DFT results

We ran r2SCAN on an ordered alloy with boron at a site fraction x = 1/8 on the gallium sublattice of gallium monoarsenide (F4̄3m) (neutral Ga7BAs8 cell of symmetry F-43m) (remark: good to about 1 Å³) and found that its ΔV per B atom vs. the undoped host is -19.6 Å^3.